Computed values

scheelite-type YVO4, In_{Y}, 1 in 4 by DD-RSH-CAM → computed largest spacing between adjacent energy levels near the Fermi level 5.524 eV, computed energy of the lowest unoccupied state relative to the highest occupied state 5.524 eV; vs expt.: undoped YVO4 (I41/amd): optical gap 4.0 eV (absorption edge, approximate)
triclinic Pt2Cu13(100) surface in P-1, 10.6 Å film by PBEsol → work function Φ 4.7 eV
tetragonal CaMg4Sn3 in P4/mmm, Ca_{Sn}^{0} (8-fold site), 32-atom cell by r2SCAN → mean radial displacement of the defect's first coordination shell (positive outward) 0.223 Å, maximum displacement of a host atom from its unrelaxed position 0.424 Å
tetragonal ZrGeO4(101) surface in I41/a, 8.8 Å film by LDA → CBM depth below vacuum 3.0 eV
tetragonal YFeSi(100) surface in P4/nmm, 12.0 Å film by BEEF-vdW → work function Φ 3.7 eV
trigonal Sr3FeCu2O9 in P-3, V_{Sr}^{0} (site 1 of 2), 45-atom cell, from the pure elements by r2SCAN → E_form 10.0 eV
tetragonal TmZnSn2 in P4/nmm by PBEsol → electronic density of states near the Fermi level (within about 0.2 eV) 2.689 states/eV per atom, spin polarisation near the Fermi level -83.01 %, largest on-site spin moment 1.282 μB
cubic Rh3Ni in Pm-3m by HSE06 → net magnetic moment μ 0.8 μB per atom
monoclinic La6Rh10Pt2Ga3As9 in C2, close pair by HSE06 (remark: doubtful: it includes the strain energy of another functional's geometry) → energy of the pair relative to the two isolated defects -0.408 eV
rhombohedral Hf3Zr4TaN8 in R-3m, Pb_{Zr} (site 1 of 2), 1 in 8 by r2SCAN+rVV10 → ΔE_sub 6.4 eV
rhombohedral Nb7Pt in R-3m, Au_{Pt}, 1 in 4 by r2SCAN+SOC (remark: doubtful: it includes the strain energy of another functional's geometry) → ΔE_sub 1.2 eV
Nb3Pd, film with its surfaces parallel to the (010) planes, about 9 Å thick ({110} on the underlying cubic axes), with Zr for the outermost Nb by HSE06 → work function Φ 4.1 eV
Cd2Hg3S3Se2 in Imm2, Sb substituting for Se (site 2 of 2), 1 in 6 by r2SCAN (remark: doubtful) → unit-cell parameter c 30.50 Å
In7P4Sb3 in P1, neutral Sb vacancy (site 1 of 3), 28-atom cell, from the pure elements by r2SCAN+D3(BJ)+SOC (remark: doubtful: it includes the strain energy of another functional's geometry) → E_form 2.4 eV
monoclinic Na3Mn2SbO6 in C2/m by HISS → computed largest spacing between adjacent energy levels near the Fermi level 3.809 eV, computed energy of the lowest unoccupied state relative to the highest occupied state 3.809 eV, largest on-site spin moment 4.472 μB
CuH in P63mc, (11-20) surface, 7.1 Å film by PBEsol → CBM depth below vacuum 3.8 eV
orthorhombic MgScAg2F7 in Imm2, O_{F} (site 1 of 6), 1 in 28 by r2SCAN+D3(BJ)-ATM → net spin magnetic moment per cell 1 μB, largest on-site spin moment 0.459 μB
hexagonal La3FeGa3Ge2(10-10) surface in P-62m, 18.5 Å film by r2SCAN → γ_surf 0.8 J/m2
tetragonal Ga5As2Sb3(100) surface in I-4m2, 8.4 Å film by HSE06 → mean nearest-neighbour distance 2.544 Å, height difference between the highest and lowest nuclei in the film 7.274 Å, smallest interatomic separation 2.431 Å
trigonal RuTlTeO6(11-20) surface in P312, 7.9 Å film by r2SCAN → net magnetic moment μ 0.0 μB per atom
orthorhombic NaO3(010) surface in Imm2, 16.2 Å film by r2SCAN → electronic density of states near the Fermi level (within about 0.2 eV) 0.345 states/eV per atom
Fe3Si in Fm-3m by LDA → electronic density of states near the Fermi level (within about 0.4 eV) 1.023 states/eV per atom, spin polarisation near the Fermi level 28.53 %, largest on-site spin moment 2.350 μB; vs expt.: ordered moment 2.15 μB (Cu2MnAl type, for Fe, Fe II site)
alpha-MoO3 in Pnma, Fe substituting for Mo, 12.5% Fe by r2SCAN+rVV10 → a 13.63 Å, cell length b 3.659 Å, unit-cell parameter c 3.910 Å, average distance from the impurity site to the 4 nearest atoms 1.772 Å, atomic volume change ΔΩ/Ω_0 -1.426 %
triclinic YRu4As2P10 in P1 by SevenNet-l3i5 (machine-learned potential) → atomic volume 16 Å³ per atom
tetragonal IrNiCu2(110) surface in P4mm, 9.2 Å film by HSE12s → work function Φ 4.8 eV
orthorhombic NbMoCo6 in Pmm2, Fe_{Mo}, 1 in 4 by MACE-MPA-0 (machine-learned potential) → ΔE_sub 0.6 eV
Li7VN4 in P42/nmc, neutral V vacancy, 48-atom cell by PBEsol → mean radial displacement of the defect's first coordination shell (positive outward) 0.297 Å, maximum displacement of a host atom from its unrelaxed position 0.360 Å
Sc2CrH6 in Fm-3m by HSE06 → a 6.508 Å, mass density 3.565 g/cm^3, mean nearest-neighbour distance 1.818 Å, smallest interatomic separation 1.680 Å
tetragonal ZrTi3Pd12 in P4/mmm, Zr_{Pd}^{0} (site 1 of 5), 32-atom cell by r2SCAN+SOC → electronic density of states near the Fermi level (within about 0.4 eV) 0.433 states/eV per atom
monoclinic W3P in C2, Te_{P}, 1 in 8 by PBEsol → electronic density of states near the Fermi level (within about 0.4 eV) 0.619 states/eV per atom
tetragonal EuIr2Si2(100) surface in I4/mmm, 4.1 Å film by HSE06 → electronic density of states near the Fermi level (within about 0.2 eV) 0.435 states/eV per atom, spin polarisation near the Fermi level 5.18 %, largest on-site spin moment 6.939 μB
tetragonal BaLa4(101) surface in I4/mmm, 3.7 Å film by PBEsol → computed energy gap 0.0 eV